DFT results

AgCsGeF₆ (space group F-43m, cubic) was studied in r2SCAN, where its hole self-trapping energy equals 1.37 eV and its depth of the self-trapped hole's level equals 2.93 eV.

WAlSi (space group Fdd2) was studied in r2SCAN, where its shear modulus equals 121 GPa and its Young's modulus equals 303 GPa.

Within r2SCAN, TaMnCu6 (space group Fm-3m) is found to have a largest atomic moment of 4.03 μB, a magnetisation of 0.26 T, a size of the spin polarisation at Fermi level of 71 % and a lead of parallel spins over the best other order of 8 meV per magnetic atom.

Within a search for hops corrected in HSE06 (with a learned potential, which alone relaxed some or all structures), AlAsO4 (space group P-1) (ion: Cu, by: interstitial, directions: 1) is found to have a migration barrier for interstitial Cu along the easiest path, by HSE06 of 1.69 eV.

RuTiTe (space group F-43m, cubic) was studied in PBEsol, where its formation energy equals -0.59 eV/atom.

a (211)-oriented vacancy-ordered double perovskite cesium titanium(IV) iodide surface was studied in r2SCAN, where its surface energy equals 0.13 J/m2.

V₃B₂O₆ (space group P-31c, trigonal) was studied in HSE06, where its formation energy equals -2.52 eV/atom.

a (211)-oriented Nb₄PbNa₃O₁₂ surface (space group Im-3, cubic) was studied in r2SCAN, where its surface energy equals 1.19 J/m2.

a (0001)-oriented thallium indium disulfide-II surface was studied in r2SCAN+rVV10, where its ionization potential equals 4.49 eV.

Cd₄Ca₄Sr₃Sb₄Te₅ (space group R-3m, rhombohedral) was studied in G0W0 from r2SCAN (with r2SCAN's spin-orbit coupling added), where its calculated least direct gap by G0W0 with spin-orbit coupling equals 1.19 eV and its calculated excess of the least direct gap over the band gap by G0W0 with spin-orbit coupling equals 0.00 eV.

a (01-14)-oriented CuBiSI₂ surface (space group P3m1, trigonal) was studied in r2SCAN+rVV10, where its surface energy equals 0.26 J/m2.

A H interstitial in Be₃HgTe₄ (space group Pmn2₁, orthorhombic) was studied in the study of a defect (r2SCAN+rVV10, against HSE06's band edges), where its defect's formation energy in mid-gap, under the growth that favours it equals 1.97 eV.

Within r2SCAN, Zr₁₅O₃₂Te (space group P1, triclinic) is found to have a formation energy of -3.56 eV/atom.

Zn6PtO8 (space group C2/m) was studied in HSE06, where its magnetic moment equals 0.00 μB/atom.

CsHf2OTe2 (space group P4/mmm) was studied in r2SCAN+rVV10, where its formation energy equals -1.64 eV/atom.

Na₂KSb (space group Fm-3m, cubic) was studied in the study of doping limits (r2SCAN+rVV10, against HSE06's band edges), where its p-type doping limit above the valence-band top equals -0.59 eV and its n-type doping limit below the conduction-band bottom equals 0.41 eV.